Within r²SCAN, Ti$_5$Nb$_3$ [#25] is found to have a log moment slope with log volume of 2.80 and a hydrostatic bulk modulus of 120 GPa.

Within r2SCAN+rVV10, Y$_6$Sb$_2$Te$_3$Se [#12] is found to have a reflectance (450 nm) of 29 %, a reflectance (550 nm) of 23 %, a reflectance (633 nm) of 21 % and a reflectance (650 nm) of 21 %.

Within r²SCAN, Ca$_2$Ir$_3$Ge [#166] is found to have a plasma frequency of 3.77 eV, a rms Fermi velocity of 4.06 ×10⁵ m/s, a resistivity times mean free path of 15.2 ×10⁻¹⁶ Ω m², a lowest plasma frequency of 3.60 eV, a highest plasma frequency of 4.08 eV and a resistivity times mean free path along best axis of 14.6 ×10⁻¹⁶ Ω m².

Within r2SCAN+rVV10, C8H12Cl4FeN6 [P-1] is found to have a distance to the next valence band of its spin of 1.05 eV.